When the (100) face of triclinic Tl$_2$PdAs$_4$Se$_8$ (space group P$\bar{1}$, triclinic) is calculated with r2SCAN+rVV10 (remark: perhaps lowered by a distortion), the surface energy is 0.17 J/m2.
We ran r2SCAN+rVV10 on the (10$\bar{1}$1) face of rhombohedral BaCaPH (space group R3m, rhombohedral) (remark: perhaps lowered by a distortion) and found that its surface energy is 0.50 J/m2.
We ran r2SCAN+rVV10 on the (100) face of monoclinic Zn$_2$Sn$_2$Sb$_3$As (space group C2, monoclinic) and found that its surface energy is 0.69 J/m2.
When the (10-1) surface of Ca4LaBiTa2O12 (space group P1) is calculated with r2SCAN meta-GGA (remark: perhaps lowered by a distortion), the surface energy is 1.17 J/m2.
We ran r2SCAN+rVV10 on the (010) face of monoclinic InGaSe$_3$ (space group Cm, monoclinic) and found that its surface energy is 0.50 J/m2.
When the (401) face of B-type Dy$_2$O$_3$ is calculated with r2SCAN meta-GGA, the surface energy is 1.10 J/m2.
When the (10$\bar{1}$6) face of trigonal SnSeS (space group P$\bar{3}$m1, trigonal) is calculated with r2SCAN+rVV10, the surface energy is 0.35 J/m2.
When the (10$\bar{1}$0) face of hexagonal Cs$_3$KO (space group P6$_3$/mmc, hexagonal) is calculated with r2SCAN meta-GGA (remark: perhaps lowered by a distortion), the surface energy is 0.01 J/m2.